formula; space group; case; functional; remark; result
ScHfIr2; C2/m, #12; -; DFT (r2SCAN); -; density of states N(E) averaged over approximately E_F ± 0.4 eV 0.467 states/eV per atom
Al2Se2S; Cm; -; rVV10; -; hole eff. mass (directional harmonic avg.) 0.705 m0
LaPdZnGa2; I-4m2, #119; -; r2SCAN+D3(BJ)-ATM; -; volume 19.4 Å3/atom
BaSe2S; Cc, #9; -; EV93; -; "average high-frequency dielectric constant 6.944; long-wavelength refractive index n_∞ averaged over polarisation directions 2.635"
Ta2W4Ru; R-3m; -; PET-OMat-S (machine-learned potential); without LO-TO splitting; highest optical phonon frequency at Γ 189 cm^-1
GaAlSb2; R3m, #160; (0001) in-plane biaxial strain of +2.4%, no out-of-plane cell relaxation; DFT (r2SCAN); -; "strain energy E_s 13.37 meV atom⁻¹; average in-plane stress (tensile positive) 2.936 GPa"
Hf3WO8; Immm, #71; -; HSE12; doubtful; theoretical smallest direct gap 1.446 eV
Ti3Cu4Si2; P-62m, #189; -; r2SCAN+SOC; -; density of states N(E) averaged over approximately E_F ± 0.2 eV 0.432 states/eV per atom